- orthorhombic Cu1 Ga2 Ti1 (space group Cmcm, orthorhombic), keeping the ScCuGa$_2$ lattice: r²SCAN average nearest-neighbour interatomic distance 2.564 Å, mean distance between the titanium site and the 17 closest atoms 3.099 Å
- Ti2NbCu6Al3 (space group P4/mmm), -1.5% biaxial strain in the (001) plane, other dimensions held: GGA-PBEsol average nearest-neighbour interatomic distance 2.543 Å, shortest Ti–neighbor distance in the first coordination shell 2.649 Å, longest Ti–X distance (X = first-shell neighbor) 2.798 Å
- Ti2N2Se (space group P-3m1), on the lattice of Ti2N2S: r²SCAN average nearest-neighbour interatomic distance 2.129 Å, mean distance between the selenium site and the 12 closest atoms 2.842 Å
- TiV3O8 (space group Pm), +3.6% shear strain between [100] and [010]: r²SCAN average nearest-neighbour interatomic distance 1.774 Å, shortest V–neighbor distance in the first coordination shell 1.681 Å, longest V–X distance (X = first-shell neighbor) 1.942 Å